Relaxed structures from a DFT study of C at the Σ3 (111)[1-10] symmetric tilt grain boundary in bcc Ta

They can include metastable forms and reference structures, such as a clean host or a free molecule. Learned potentials proposed many of the starting structures, and made any amorphous part.

A periodic cell (CTa117), relaxed in r2SCAN with the first 15 atoms held:
118
Lattice="9.3474 0 0 4.6737 8.0951 0 0 0 28.5503" pbc="T T T"
Ta 2.171 1.253 0
Ta 7.177 1.253 0
Ta 4.674 2.698 0
Ta 9.347 3.693 0
Ta 4.674 5.588 0
Ta 7.872 6.249 0
Ta 10.823 6.249 0
Ta 0 0 1.422
Ta 4.674 0.102 1.476
Ta 2.425 3.997 1.476
Ta 6.923 3.997 1.476
Ta 0 0 27.129
Ta 4.674 0.102 27.075
Ta 2.425 3.997 27.075
Ta 6.923 3.997 27.075
Ta 9.351 2.571 2.474
Ta 6.902 6.811 2.474
Ta 11.799 6.811 2.471
Ta 4.68 2.7 2.605
Ta 9.352 5.399 2.683
Ta 2.375 1.37 3.355
Ta 6.986 1.367 3.354
Ta 4.677 5.364 3.353
Ta 0.008 0.004 4.308
Ta 7.068 4.08 4.306
Ta 11.647 4.078 4.31
Ta 9.356 8.046 4.311
Ta 4.689 2.708 5.329
Ta 9.362 2.684 5.294
Ta 7.005 6.766 5.294
Ta 11.714 6.763 5.292
Ta 2.357 1.361 6.229
Ta 7.025 1.354 6.224
Ta 4.686 5.407 6.224
Ta 9.36 5.404 6.177
Ta 7.044 4.067 7.147
Ta 0.021 0.013 7.195
Ta 11.676 4.075 7.155
Ta 9.367 8.074 7.156
Ta 4.684 2.704 8.163
Ta 9.363 2.736 8.171
Ta 7.05 6.741 8.172
Ta 11.679 6.743 8.18
Ta 2.333 1.348 9.067
Ta 7.073 1.309 9.055
Ta 4.669 5.471 9.055
Ta 9.308 5.375 9.276
Ta 6.773 3.911 9.933
Ta 4.698 0.135 9.981
Ta 2.465 4.002 9.981
Ta 0.037 0.022 10.089
Ta 11.573 6.682 11.102
Ta 9.36 2.974 11.153
C 8.381 4.84 11.232
Ta 7.255 6.62 11.154
Ta 4.671 2.697 11.646
Ta 2.223 1.285 11.795
Ta 7.168 1.255 11.83
Ta 4.67 5.582 11.83
Ta 7.01 4.047 12.763
Ta 11.633 4.08 12.759
Ta 9.35 8.035 12.76
Ta 0.026 0.015 12.884
Ta 9.291 5.364 13.468
Ta 11.765 6.793 14.239
Ta 3.162 1.827 14.263
Ta 6.116 1.827 14.279
Ta 9.321 2.57 14.29
Ta 4.64 4.386 14.279
Ta 6.886 6.788 14.291
Ta 7.087 4.092 15.68
Ta 11.537 4.103 15.665
Ta 9.321 7.943 15.665
Ta 13.994 8.079 15.662
Ta 9.319 5.384 16.546
Ta 2.195 1.271 16.71
Ta 7.103 1.272 16.723
Ta 4.651 5.516 16.723
Ta 4.642 2.681 16.931
Ta 9.326 2.779 17.509
Ta 7.067 6.691 17.509
Ta 11.585 6.69 17.506
Ta 4.655 0.024 18.507
Ta 2.348 4.021 18.506
Ta 6.961 4.02 18.516
Ta 14.004 8.087 18.498
Ta 2.304 1.332 19.475
Ta 7.013 1.328 19.481
Ta 4.655 5.41 19.479
Ta 9.33 5.388 19.487
Ta 4.659 2.69 20.329
Ta 9.333 2.709 20.41
Ta 7.01 6.731 20.409
Ta 11.654 6.73 20.411
Ta 7.005 4.045 21.377
Ta 11.664 4.045 21.374
Ta 9.334 8.079 21.374
Ta 14.008 8.089 21.365
Ta 2.329 1.345 22.32
Ta 6.996 1.343 22.321
Ta 4.661 5.386 22.322
Ta 9.337 5.391 22.426
Ta 4.665 2.693 23.197
Ta 9.338 2.67 23.271
Ta 6.981 6.753 23.271
Ta 11.694 6.751 23.273
Ta 7.041 4.066 24.233
Ta 11.638 4.066 24.234
Ta 9.339 8.047 24.233
Ta 14.014 8.091 24.245
Ta 2.363 1.364 25.205
Ta 6.973 1.365 25.206
Ta 4.669 5.355 25.208
Ta 4.669 2.694 25.944
Ta 9.345 5.396 25.868
Ta 9.344 2.569 26.08
Ta 6.896 6.806 26.079
Ta 11.793 6.807 26.081

A periodic cell (CTa118), relaxed in r2SCAN with the first 15 atoms held:
119
Lattice="9.3474 0 0 4.6737 8.0951 0 0 0 28.5503" pbc="T T T"
Ta 2.171 1.253 0
Ta 7.177 1.253 0
Ta 4.674 2.698 0
Ta 9.347 3.693 0
Ta 4.674 5.588 0
Ta 7.872 6.249 0
Ta 10.823 6.249 0
Ta 0 0 1.422
Ta 4.674 0.102 1.476
Ta 2.425 3.997 1.476
Ta 6.923 3.997 1.476
Ta 0 0 27.129
Ta 4.674 0.102 27.075
Ta 2.425 3.997 27.075
Ta 6.923 3.997 27.075
Ta 9.341 2.574 2.444
Ta 6.905 6.808 2.452
Ta 11.8 6.808 2.456
Ta 4.685 2.704 2.588
Ta 9.349 5.398 2.687
Ta 2.371 1.37 3.287
Ta 6.984 1.368 3.309
Ta 4.68 5.37 3.317
Ta 9.348 0.005 4.276
Ta 7.05 4.079 4.291
Ta 11.657 4.083 4.272
Ta 9.358 8.059 4.294
Ta 9.348 2.705 5.211
Ta 6.993 6.768 5.232
Ta 4.692 2.72 5.311
Ta 11.716 6.761 5.257
Ta 2.346 1.376 6.089
Ta 9.338 5.419 6.071
Ta 7.02 1.356 6.186
Ta 4.709 5.417 6.196
Ta 0.023 0.027 7.134
Ta 4.683 0.022 7.132
Ta 7.019 4.057 7.139
Ta 11.697 4.096 7.106
Ta 9.309 2.745 8.033
Ta 11.697 6.764 8.098
Ta 4.75 2.736 8.171
Ta 7.023 6.786 8.203
Ta 2.329 1.615 8.813
Ta 7.05 1.305 9.033
Ta 9.351 5.389 8.95
Ta 4.693 5.407 9.071
Ta 4.583 0.024 9.993
Ta 6.987 3.949 10
Ta 2.376 4.087 10.008
C 7.032 8.02 10.005
Ta 4.785 8.064 10.009
Ta 9.351 2.687 10.936
Ta 11.676 6.736 10.951
Ta 7.052 6.456 11.34
Ta 4.679 2.651 11.608
Ta 2.266 1.252 11.746
Ta 9.445 5.317 11.673
Ta 7.137 1.22 11.829
Ta 4.592 5.466 11.883
Ta 7.113 3.963 12.843
Ta 9.369 7.945 12.838
Ta 11.605 4.06 12.856
Ta 4.718 8.056 12.877
Ta 3.188 1.8 14.304
Ta 6.149 1.776 14.305
Ta 9.389 2.468 14.299
Ta 4.68 4.329 14.319
Ta 9.285 5.364 14.252
Ta 11.836 6.794 14.268
Ta 6.828 6.804 14.462
Ta 13.996 8.068 15.724
Ta 7.085 4.041 15.794
Ta 11.587 4.066 15.777
Ta 9.34 7.963 15.782
Ta 7.109 1.247 16.771
Ta 2.219 1.253 16.764
Ta 4.668 5.493 16.762
Ta 9.328 5.369 16.858
Ta 4.662 2.665 16.987
Ta 9.334 2.712 17.611
Ta 7.032 6.695 17.62
Ta 11.633 6.69 17.613
Ta 4.662 0.011 18.603
Ta 2.361 3.999 18.592
Ta 6.964 3.999 18.607
Ta 4.663 8.068 18.577
Ta 2.304 1.315 19.541
Ta 7.023 1.31 19.544
Ta 4.659 5.396 19.542
Ta 9.338 5.371 19.621
Ta 4.664 2.675 20.361
Ta 9.337 2.682 20.481
Ta 7.003 6.723 20.482
Ta 11.67 6.724 20.483
Ta 7.003 4.03 21.432
Ta 11.673 4.03 21.426
Ta 4.664 8.077 21.431
Ta 9.339 8.075 21.431
Ta 2.331 1.335 22.376
Ta 7.002 1.334 22.379
Ta 4.665 5.377 22.378
Ta 9.341 5.382 22.5
Ta 4.666 2.686 23.227
Ta 9.342 2.662 23.321
Ta 6.983 6.746 23.321
Ta 11.698 6.745 23.323
Ta 7.04 4.058 24.26
Ta 11.643 4.059 24.26
Ta 9.343 8.047 24.26
Ta 4.669 8.086 24.286
Ta 2.364 1.361 25.245
Ta 6.976 1.361 25.248
Ta 4.671 5.353 25.246
Ta 9.346 5.394 25.866
Ta 4.671 2.692 25.961
Ta 9.345 2.57 26.102
Ta 6.899 6.804 26.1
Ta 11.793 6.804 26.102

A periodic cell (Ta118), relaxed in r2SCAN with the first 15 atoms held:
118
Lattice="9.3474 0 0 4.6737 8.0951 0 0 0 28.5503" pbc="T T T"
Ta 2.171 1.253 0
Ta 7.177 1.253 0
Ta 4.674 2.698 0
Ta 9.347 3.693 0
Ta 4.674 5.588 0
Ta 7.872 6.249 0
Ta 10.823 6.249 0
Ta 0 0 1.422
Ta 4.674 0.102 1.476
Ta 2.425 3.997 1.476
Ta 6.923 3.997 1.476
Ta 0 0 27.129
Ta 4.674 0.102 27.075
Ta 2.425 3.997 27.075
Ta 6.923 3.997 27.075
Ta 9.348 2.572 2.454
Ta 6.901 6.807 2.455
Ta 11.794 6.807 2.456
Ta 4.675 2.695 2.594
Ta 9.347 5.396 2.68
Ta 2.369 1.366 3.315
Ta 6.98 1.366 3.315
Ta 4.674 5.358 3.314
Ta 7.046 4.067 4.3
Ta 11.652 4.066 4.3
Ta 4.674 8.093 4.274
Ta 9.348 8.055 4.301
Ta 9.348 2.672 5.242
Ta 6.989 6.757 5.241
Ta 11.707 6.756 5.242
Ta 4.675 2.696 5.338
Ta 9.347 5.395 6.065
Ta 2.338 1.348 6.189
Ta 7.01 1.347 6.189
Ta 4.674 5.391 6.187
Ta 2.337 4.045 7.138
Ta 7.011 4.045 7.138
Ta 4.674 8.093 7.138
Ta 9.348 8.093 7.138
Ta 9.348 2.7 8.088
Ta 7.012 6.743 8.087
Ta 11.684 6.743 8.086
Ta 4.675 2.695 8.21
Ta 9.348 5.394 8.938
Ta 2.315 1.335 9.033
Ta 7.033 1.334 9.034
Ta 4.674 5.419 9.033
Ta 4.674 0.036 9.975
Ta 2.371 4.025 9.975
Ta 6.976 4.024 9.975
Ta 4.674 8.092 10.001
Ta 9.348 2.733 10.961
Ta 7.043 6.724 10.961
Ta 11.653 6.724 10.96
Ta 4.675 2.694 11.595
Ta 9.348 5.396 11.682
Ta 2.227 1.283 11.819
Ta 7.122 1.283 11.82
Ta 4.674 5.518 11.82
Ta 7.099 4.092 12.799
Ta 11.597 4.093 12.799
Ta 9.348 7.991 12.8
Ta 4.675 8.088 12.852
Ta 3.2 1.842 14.275
Ta 6.148 1.843 14.275
Ta 9.349 2.497 14.275
Ta 4.674 4.398 14.275
Ta 9.348 5.388 14.275
Ta 6.847 6.835 14.275
Ta 11.85 6.835 14.275
Ta 4.675 8.089 15.698
Ta 7.099 4.093 15.752
Ta 11.598 4.092 15.752
Ta 9.348 7.991 15.751
Ta 2.227 1.283 16.731
Ta 7.122 1.283 16.731
Ta 4.675 5.518 16.731
Ta 9.348 5.396 16.87
Ta 4.674 2.694 16.956
Ta 9.348 2.732 17.589
Ta 7.043 6.724 17.59
Ta 11.654 6.724 17.59
Ta 4.675 8.092 18.549
Ta 4.675 0.036 18.576
Ta 2.373 4.024 18.576
Ta 6.978 4.025 18.576
Ta 2.315 1.334 19.517
Ta 7.034 1.334 19.517
Ta 4.675 5.419 19.518
Ta 9.348 5.394 19.613
Ta 4.674 2.695 20.34
Ta 9.348 2.699 20.463
Ta 7.012 6.743 20.464
Ta 11.684 6.743 20.464
Ta 2.337 4.045 21.413
Ta 7.011 4.045 21.413
Ta 4.674 8.093 21.413
Ta 9.348 8.093 21.413
Ta 2.338 1.347 22.362
Ta 7.01 1.347 22.362
Ta 4.674 5.391 22.363
Ta 9.348 5.395 22.486
Ta 4.674 2.696 23.213
Ta 9.348 2.672 23.309
Ta 6.989 6.756 23.309
Ta 11.707 6.757 23.309
Ta 9.348 8.055 24.25
Ta 7.045 4.066 24.25
Ta 11.649 4.067 24.251
Ta 4.674 8.093 24.277
Ta 2.369 1.367 25.236
Ta 6.979 1.366 25.236
Ta 4.674 5.358 25.237
Ta 9.348 5.396 25.87
Ta 4.674 2.695 25.956
Ta 9.348 2.572 26.096
Ta 6.901 6.807 26.095
Ta 11.795 6.807 26.095

A slab (CTa118, net moment 0.7 μB), relaxed in r2SCAN with the first 15 atoms held:
119
Lattice="9.3474 0 0 4.6737 8.0951 0 0 0 40.89" pbc="T T F"
Ta 4.674 0.081 19.424
Ta 2.422 3.983 19.418
Ta 6.926 3.983 19.418
Ta 4.675 8.084 19.473
Ta 2.164 1.237 20.904
Ta 7.184 1.237 20.904
Ta 4.674 2.682 20.896
Ta 9.348 3.675 20.901
Ta 4.674 5.579 20.894
Ta 7.875 6.229 20.901
Ta 10.821 6.229 20.901
Ta 4.675 8.074 22.334
Ta 4.674 0.076 22.375
Ta 2.42 3.981 22.373
Ta 6.929 3.981 22.373
Ta 4.675 5.308 6.483
Ta 9.349 5.307 6.49
Ta 7.01 6.761 7.215
Ta 11.687 6.761 7.215
Ta 4.675 2.617 7.27
Ta 9.349 2.621 7.26
Ta 7.011 4.1 8.018
Ta 11.686 4.1 8.018
Ta 9.348 7.945 8.065
Ta 4.675 7.952 8.065
Ta 2.339 1.347 8.827
Ta 7.01 1.347 8.827
Ta 4.675 5.331 9.091
Ta 9.348 5.332 9.099
Ta 4.675 2.651 9.928
Ta 9.348 2.654 9.919
Ta 7.012 6.736 9.986
Ta 11.684 6.736 9.986
Ta 2.334 4 10.901
Ta 7.015 4 10.901
Ta 4.675 8.086 10.88
Ta 9.348 8.077 10.905
Ta 2.331 1.312 11.829
Ta 7.018 1.312 11.829
Ta 4.675 5.392 11.871
Ta 9.348 5.386 11.889
Ta 4.675 2.673 12.768
Ta 9.348 2.685 12.774
Ta 7.021 6.73 12.823
Ta 11.676 6.73 12.823
Ta 4.675 8.082 13.707
Ta 2.33 4.032 13.751
Ta 7.019 4.032 13.751
Ta 9.349 8.071 13.759
Ta 2.328 1.33 14.699
Ta 7.022 1.33 14.699
Ta 4.675 5.387 14.714
Ta 9.348 5.377 14.823
Ta 4.675 2.677 15.59
Ta 9.349 2.66 15.663
Ta 6.998 6.743 15.667
Ta 11.699 6.742 15.667
Ta 7.05 4.051 16.594
Ta 11.647 4.051 16.594
Ta 9.349 8.034 16.608
Ta 4.675 8.08 16.6
Ta 2.367 1.35 17.576
Ta 6.983 1.35 17.575
Ta 4.674 5.348 17.575
Ta 9.348 5.382 18.199
Ta 4.676 2.682 18.309
Ta 9.348 2.559 18.444
Ta 6.9 6.794 18.449
Ta 11.796 6.794 18.449
Ta 9.349 2.55 23.362
Ta 6.894 6.783 23.361
Ta 11.8 6.793 23.372
Ta 4.683 2.681 23.484
Ta 9.348 5.376 23.582
Ta 2.368 1.346 24.213
Ta 6.991 1.346 24.238
Ta 4.672 5.341 24.227
Ta 7.058 4.052 25.186
Ta 11.638 4.058 25.192
Ta 9.357 8.018 25.175
Ta 4.671 8.073 25.207
Ta 7.013 6.719 26.142
Ta 4.688 2.679 26.19
Ta 9.344 2.661 26.152
Ta 11.694 6.738 26.181
Ta 2.343 1.318 27.017
Ta 9.347 5.357 27.028
Ta 7.044 1.341 27.121
Ta 4.669 5.391 27.114
Ta 2.326 4.031 28.033
Ta 7.021 4.044 28.041
Ta 9.374 8.05 28.025
Ta 4.684 8.078 28.12
Ta 4.73 2.713 28.968
Ta 7.034 6.666 29.002
Ta 9.354 2.698 29.139
Ta 11.678 6.725 29.065
Ta 2.534 1.205 29.749
Ta 4.644 5.427 29.94
Ta 7.002 1.351 29.991
Ta 9.326 5.403 30.002
C 10.419 2.077 30.933
Ta 11.594 3.986 30.892
Ta 6.951 4.09 30.909
Ta 9.387 8.058 30.904
Ta 9.36 0.109 30.96
Ta 4.622 2.707 31.768
Ta 6.951 6.795 31.991
Ta 11.679 6.785 32.038
Ta 9.092 2.825 32.331
Ta 2.28 1.461 32.69
Ta 4.614 5.343 32.755
Ta 9.288 5.5 32.842
Ta 6.809 1.396 32.88
Ta 4.556 0.031 33.616
Ta 6.859 4.122 33.648
Ta 11.624 4.106 33.597
Ta 13.901 8.085 33.554
Ta 4.532 2.68 34.42

A slab (CTa117, net moment 3 μB), relaxed in r2SCAN with the first 15 atoms held:
118
Lattice="9.3474 0 0 4.6737 8.0951 0 0 0 40.89" pbc="T T F"
Ta 4.674 0.081 19.424
Ta 2.422 3.983 19.418
Ta 6.926 3.983 19.418
Ta 4.675 8.084 19.473
Ta 2.164 1.237 20.904
Ta 7.184 1.237 20.904
Ta 4.674 2.682 20.896
Ta 9.348 3.675 20.901
Ta 4.674 5.579 20.894
Ta 7.875 6.229 20.901
Ta 10.821 6.229 20.901
Ta 4.675 8.074 22.334
Ta 4.674 0.076 22.375
Ta 2.42 3.981 22.373
Ta 6.929 3.981 22.373
Ta 9.348 5.359 6.397
Ta 9.348 2.626 7.229
Ta 7.035 6.644 7.231
Ta 11.66 6.643 7.231
Ta 4.674 2.462 7.259
Ta 7.126 3.965 7.974
Ta 11.57 3.965 7.974
Ta 9.348 7.91 8.073
Ta 4.674 7.973 8.177
Ta 4.674 5.061 8.513
Ta 2.349 1.301 8.861
Ta 6.999 1.301 8.861
Ta 9.348 5.334 9.056
Ta 4.674 2.591 9.887
Ta 9.348 2.723 9.942
C 4.674 6.611 9.89
Ta 6.914 6.687 9.931
Ta 11.781 6.687 9.93
Ta 2.351 3.997 10.865
Ta 6.997 3.996 10.865
Ta 9.348 8.033 10.901
Ta 9.348 0.233 11.062
Ta 4.674 5.413 11.709
Ta 2.382 1.348 11.851
Ta 6.966 1.348 11.851
Ta 9.348 5.378 11.866
Ta 4.674 2.674 12.758
Ta 9.348 2.706 12.823
Ta 7.009 6.733 12.804
Ta 11.687 6.733 12.804
Ta 2.352 4.043 13.74
Ta 6.996 4.043 13.74
Ta 9.348 8.059 13.743
Ta 4.674 8.083 13.784
Ta 2.338 1.339 14.708
Ta 7.01 1.339 14.708
Ta 4.674 5.384 14.695
Ta 9.348 5.37 14.793
Ta 4.674 2.684 15.588
Ta 9.348 2.67 15.679
Ta 6.997 6.736 15.657
Ta 11.699 6.736 15.657
Ta 7.045 4.058 16.596
Ta 11.65 4.058 16.596
Ta 9.348 8.031 16.603
Ta 4.674 8.078 16.61
Ta 2.373 1.352 17.569
Ta 6.976 1.352 17.569
Ta 4.674 5.349 17.575
Ta 9.348 5.381 18.204
Ta 4.674 2.686 18.314
Ta 9.348 2.56 18.44
Ta 6.901 6.796 18.444
Ta 11.795 6.796 18.445
Ta 9.348 2.547 23.362
Ta 6.898 6.79 23.364
Ta 11.799 6.79 23.364
Ta 4.675 2.676 23.484
Ta 9.348 5.376 23.584
Ta 2.366 1.344 24.229
Ta 6.983 1.345 24.229
Ta 4.674 5.341 24.227
Ta 7.055 4.052 25.186
Ta 11.641 4.052 25.186
Ta 9.348 8.024 25.186
Ta 4.674 8.073 25.205
Ta 4.674 2.677 26.198
Ta 9.348 2.663 26.156
Ta 7 6.731 26.156
Ta 11.697 6.731 26.156
Ta 9.348 5.374 27.009
Ta 2.329 1.322 27.103
Ta 7.02 1.323 27.103
Ta 4.674 5.384 27.101
Ta 7.025 4.035 28.025
Ta 11.671 4.035 28.025
Ta 9.348 8.056 28.026
Ta 4.674 8.073 28.125
Ta 4.674 2.676 28.975
Ta 9.348 2.699 29.025
Ta 7.03 6.713 29.026
Ta 11.666 6.713 29.026
Ta 2.324 1.316 29.935
Ta 7.026 1.316 29.935
Ta 4.674 5.388 29.936
Ta 9.348 5.372 29.948
Ta 2.327 4.025 30.855
Ta 7.021 4.026 30.855
Ta 4.674 8.068 30.927
Ta 9.349 8.056 30.855
Ta 4.674 2.671 31.745
Ta 9.348 2.641 31.991
Ta 6.988 6.729 31.991
Ta 11.708 6.73 31.991
Ta 2.415 1.364 32.776
Ta 6.935 1.366 32.776
Ta 4.673 5.28 32.777
Ta 9.348 5.368 32.751
Ta 2.339 4.017 33.547
Ta 7.008 4.02 33.547
Ta 4.674 8.066 33.492
Ta 9.35 8.068 33.547
Ta 4.675 2.668 34.382

A slab (Ta117, net moment 3.7 μB), relaxed in r2SCAN with the first 15 atoms held:
117
Lattice="9.3474 0 0 4.6737 8.0951 0 0 0 40.89" pbc="T T F"
Ta 4.674 0.081 19.424
Ta 2.422 3.983 19.418
Ta 6.926 3.983 19.418
Ta 4.674 8.084 19.473
Ta 2.164 1.237 20.904
Ta 7.184 1.237 20.904
Ta 4.674 2.683 20.895
Ta 9.348 3.675 20.901
Ta 4.674 5.579 20.894
Ta 7.875 6.229 20.901
Ta 10.821 6.229 20.901
Ta 4.674 8.074 22.334
Ta 4.674 0.076 22.375
Ta 2.42 3.981 22.373
Ta 6.929 3.981 22.373
Ta 9.348 5.369 6.467
Ta 9.348 2.673 7.292
Ta 7.016 6.723 7.289
Ta 11.679 6.724 7.29
Ta 4.674 2.672 7.352
Ta 7.083 4.065 8.065
Ta 11.613 4.066 8.065
Ta 9.348 7.986 8.067
Ta 4.674 8.066 8.09
Ta 2.364 1.339 8.858
Ta 6.984 1.339 8.858
Ta 4.675 5.338 8.863
Ta 9.348 5.372 9.103
Ta 4.674 2.675 9.936
Ta 9.348 2.668 9.983
Ta 7.006 6.725 9.984
Ta 11.69 6.725 9.984
Ta 2.342 4.023 10.909
Ta 7.006 4.023 10.909
Ta 4.674 8.074 10.856
Ta 9.348 8.079 10.91
Ta 2.322 1.321 11.824
Ta 7.027 1.321 11.824
Ta 4.674 5.396 11.826
Ta 9.348 5.379 11.903
Ta 4.674 2.681 12.765
Ta 9.348 2.683 12.815
Ta 7.014 6.728 12.817
Ta 11.682 6.728 12.817
Ta 2.33 4.034 13.75
Ta 7.019 4.034 13.75
Ta 4.674 8.077 13.698
Ta 9.348 8.069 13.752
Ta 2.328 1.328 14.694
Ta 7.02 1.328 14.694
Ta 4.674 5.389 14.695
Ta 9.348 5.38 14.829
Ta 4.674 2.681 15.587
Ta 9.348 2.661 15.668
Ta 6.994 6.741 15.667
Ta 11.702 6.741 15.667
Ta 7.05 4.053 16.597
Ta 11.646 4.053 16.597
Ta 9.348 8.035 16.601
Ta 4.674 8.079 16.602
Ta 2.367 1.349 17.571
Ta 6.982 1.349 17.571
Ta 4.674 5.346 17.57
Ta 9.348 5.382 18.206
Ta 4.674 2.681 18.308
Ta 9.348 2.557 18.445
Ta 6.899 6.793 18.448
Ta 11.797 6.793 18.448
Ta 9.348 2.547 23.362
Ta 6.897 6.79 23.364
Ta 11.799 6.79 23.364
Ta 4.674 2.676 23.483
Ta 9.348 5.376 23.582
Ta 2.366 1.344 24.229
Ta 6.982 1.345 24.229
Ta 4.674 5.341 24.227
Ta 7.055 4.052 25.186
Ta 11.641 4.052 25.186
Ta 9.348 8.024 25.186
Ta 4.674 8.073 25.204
Ta 4.674 2.677 26.197
Ta 9.348 2.663 26.155
Ta 6.999 6.732 26.156
Ta 11.696 6.732 26.156
Ta 9.348 5.374 27.009
Ta 2.329 1.322 27.102
Ta 7.02 1.323 27.102
Ta 4.674 5.384 27.1
Ta 7.025 4.035 28.024
Ta 11.671 4.035 28.024
Ta 9.348 8.056 28.025
Ta 4.674 8.073 28.124
Ta 4.674 2.676 28.974
Ta 9.348 2.699 29.024
Ta 7.029 6.713 29.026
Ta 11.666 6.713 29.026
Ta 2.323 1.316 29.934
Ta 7.025 1.316 29.934
Ta 4.674 5.388 29.935
Ta 9.348 5.372 29.948
Ta 2.327 4.025 30.854
Ta 7.021 4.026 30.854
Ta 4.674 8.068 30.926
Ta 9.348 8.056 30.854
Ta 4.674 2.671 31.744
Ta 9.348 2.641 31.99
Ta 6.988 6.729 31.99
Ta 11.707 6.73 31.99
Ta 2.414 1.364 32.775
Ta 6.935 1.365 32.775
Ta 4.674 5.28 32.776
Ta 9.348 5.368 32.751
Ta 2.339 4.018 33.547
Ta 7.008 4.02 33.547
Ta 4.674 8.066 33.492
Ta 9.349 8.068 33.547
Ta 4.674 2.668 34.381

A slab (Ta117, net moment 0.3 μB), relaxed in r2SCAN with the first 15 atoms held:
117
Lattice="9.3474 0 0 4.6737 8.0951 0 0 0 40.89" pbc="T T F"
Ta 4.674 0.081 19.424
Ta 2.422 3.983 19.418
Ta 6.926 3.983 19.418
Ta 4.675 8.084 19.473
Ta 2.164 1.237 20.904
Ta 7.184 1.237 20.904
Ta 4.674 2.682 20.896
Ta 9.348 3.675 20.901
Ta 4.674 5.579 20.894
Ta 7.875 6.229 20.901
Ta 10.821 6.229 20.901
Ta 4.675 8.074 22.334
Ta 4.674 0.076 22.375
Ta 2.42 3.981 22.373
Ta 6.929 3.981 22.373
Ta 9.348 5.372 6.466
Ta 9.348 2.675 7.29
Ta 7.013 6.721 7.29
Ta 11.683 6.721 7.29
Ta 4.674 2.672 7.353
Ta 7.084 4.066 8.066
Ta 11.612 4.066 8.066
Ta 9.348 7.987 8.064
Ta 4.674 8.071 8.089
Ta 2.364 1.341 8.859
Ta 6.984 1.341 8.859
Ta 4.674 5.341 8.859
Ta 9.348 5.375 9.103
Ta 4.674 2.677 9.936
Ta 9.348 2.671 9.982
Ta 7.006 6.726 9.984
Ta 11.69 6.726 9.984
Ta 2.342 4.025 10.91
Ta 7.006 4.025 10.91
Ta 4.674 8.077 10.856
Ta 9.348 8.08 10.908
Ta 2.322 1.323 11.824
Ta 7.027 1.323 11.824
Ta 4.674 5.398 11.825
Ta 9.348 5.38 11.903
Ta 4.674 2.682 12.765
Ta 9.348 2.684 12.816
Ta 7.014 6.729 12.817
Ta 11.682 6.729 12.817
Ta 4.674 8.078 13.698
Ta 2.33 4.035 13.75
Ta 7.018 4.035 13.75
Ta 9.348 8.07 13.751
Ta 2.329 1.328 14.693
Ta 7.02 1.328 14.693
Ta 4.674 5.39 14.695
Ta 9.348 5.381 14.829
Ta 4.674 2.682 15.587
Ta 9.348 2.663 15.668
Ta 6.994 6.742 15.667
Ta 11.702 6.742 15.667
Ta 7.049 4.054 16.598
Ta 11.647 4.054 16.598
Ta 9.348 8.035 16.6
Ta 4.674 8.079 16.602
Ta 2.367 1.35 17.571
Ta 6.981 1.35 17.571
Ta 4.674 5.347 17.571
Ta 9.348 5.382 18.205
Ta 4.674 2.682 18.309
Ta 9.348 2.557 18.445
Ta 6.899 6.793 18.448
Ta 11.797 6.793 18.448
Ta 9.348 2.547 23.363
Ta 6.897 6.79 23.364
Ta 11.799 6.79 23.364
Ta 4.675 2.676 23.484
Ta 9.348 5.376 23.582
Ta 2.366 1.344 24.229
Ta 6.983 1.344 24.229
Ta 4.675 5.34 24.227
Ta 7.056 4.052 25.186
Ta 11.641 4.052 25.186
Ta 9.348 8.024 25.186
Ta 4.675 8.073 25.205
Ta 4.675 2.676 26.198
Ta 9.348 2.663 26.156
Ta 7 6.731 26.156
Ta 11.697 6.731 26.156
Ta 9.348 5.374 27.009
Ta 2.329 1.322 27.103
Ta 7.02 1.322 27.103
Ta 4.675 5.383 27.101
Ta 7.025 4.034 28.025
Ta 11.671 4.034 28.025
Ta 9.348 8.056 28.026
Ta 4.674 8.073 28.125
Ta 4.675 2.675 28.975
Ta 9.348 2.699 29.025
Ta 7.03 6.713 29.026
Ta 11.666 6.713 29.026
Ta 2.324 1.316 29.935
Ta 7.025 1.316 29.935
Ta 4.674 5.387 29.935
Ta 9.348 5.372 29.948
Ta 2.328 4.025 30.855
Ta 7.021 4.025 30.855
Ta 4.674 8.068 30.926
Ta 9.348 8.056 30.855
Ta 4.675 2.671 31.745
Ta 9.348 2.641 31.99
Ta 6.989 6.729 31.991
Ta 11.708 6.729 31.991
Ta 2.415 1.365 32.776
Ta 6.934 1.365 32.776
Ta 4.674 5.28 32.776
Ta 9.348 5.367 32.751
Ta 2.34 4.018 33.547
Ta 7.009 4.019 33.547
Ta 4.674 8.066 33.492
Ta 9.348 8.067 33.547
Ta 4.675 2.668 34.381
